Q: What does r2SCAN give for the (211) face of Mg3Cu2 [P4132]?
A: The E_vac − EF is 3.63 eV.

Q: What does r2SCAN give for ScTa2N3 [P63/mmc]?
A: The shear modulus G is 224 GPa and the Young's modulus E is 544 GPa.

Q: What does PBEsol give for a dilute O solute in YHfN2 [R-3m]?
A: The heat of solution of oxygen on the nitrogen sublattice is -5.56 eV, the solution energy of O on the N site at saturation is 0.53 eV and the relaxation volume of O on the N site is -0.2 Å3.

Q: What does an optimally tuned hybrid with spin-orbit coupling give for Sr2B5O9(OH)·H2O [P1]?
A: The calculated band-gap energy is 9.11 eV.

Q: What does r2SCAN give for UTe15O48 [R-3]?
A: The electronic contribution to the dielectric constant from r2SCAN is 4.51.

Task: estimate the r2SCAN result for Y4Zr4N7 [P2/m].
Answer: calculated density 6.39 g/cm^3, formation energy with respect to competing phases 38 meV/atom, cohesive energy 6.67 eV/atom and N(EF) 0.32 per eV per atom

Task: estimate the r2SCAN+rVV10 result for In2AlO4F [Pnma].
Answer: heat of formation -2.50 eV/atom

Task: estimate the r2SCANh result for In16Mo7SeO48 [Cmmm].
Answer: calculated fundamental gap including spin–orbit effects 2.15 eV and calculated density 6.41 g/cm^3